DFT-LDA predicts that a (10-10)-oriented ε-TaN surface (P-62m) (t_film = 11.9 Å) has a surface energy of 3.17 J/m^2. PET-OMat-S (machine-learned potential) gives a (110)-oriented zincblende CdS surface (F-43m) (t_film = 4.1 Å) a surface energy of 0.29 J/m^2. vdW-DF predicts that a (11-20)-oriented Na3LiS4 surface (P-6m2) (t_film = 6.5 Å) (remark: doubtful: it includes the strain energy of another functional's geometry) has a surface energy of 0.51 J/m^2. DFT (PBEsol) predicts that a (11-20)-oriented BaLu2Zr surface (P-6m2) (t_film = 5.2 Å) has a surface energy of 0.81 J/m^2. DFT (PBEsol) gives a (110)-oriented Cs2NaFeF6 surface (Fm-3m) (t_film = 9.2 Å) a surface energy of 0.37 J/m^2. MACE-MPA-0 (machine-learned potential) predicts that a (10-10)-oriented ZnO surface (t_film = 8.5 Å) has a surface energy of 0.88 J/m^2. DFT (PBE) predicts that a (001)-oriented Ruddlesden-Popper Ba2PbO4 surface (I4/mmm) (t_film = 6.7 Å) has a surface energy of 0.54 J/m^2. PBE+D3 gives a (100)-oriented KAgSb2S4 surface (C2) (t_film = 10.2 Å) (remark: doubtful: it includes the strain energy of another functional's geometry) a surface energy of 0.29 J/m^2. DFT-LDA predicts that the (010) surface of In2Te2S (Cm) (6.4 Å film) (remark: doubtful: it includes the strain energy of another functional's geometry) has a surface energy of 0.43 J/m^2. r2SCAN meta-GGA predicts that a (100)-oriented rutile VO2 surface (P4_2/mnm) (t_film = 6.8 Å) (remark: doubtful: it includes the strain energy of another functional's geometry) has a surface energy of 0.80 J/m^2. PET-OMat-S (machine-learned potential) predicts that a (110)-oriented RuNiAl3 surface (I4mm) (t_film = 6.5 Å) has a surface energy of 1.60 J/m^2. DFT-LDA gives a (110)-oriented MgSnS2 surface (P4/mmm) (t_film = 5.6 Å) (remark: doubtful: it includes the strain energy of another functional's geometry) a surface energy of 0.40 J/m^2. DFT (PBE) predicts that a (11-20)-oriented GaAlNAs surface (P3m1) (t_film = 7.2 Å) has a surface energy of 0.08 J/m^2. DFT (PBEsol) predicts that the (0001) surface of Ti3Pb (P63/mmc) (4.7 Å film) has a surface energy of 1.51 J/m^2. DFT-LDA gives the (110) surface of PbGe (F-43m) (13.6 Å film) (remark: doubtful: it includes the strain energy of another functional's geometry) a surface energy of 0.70 J/m^2. DFT (PBE) predicts that a (110)-oriented Ru2FeSi surface (Fm-3m) (t_film = 4.2 Å) has a surface energy of 2.23 J/m^2.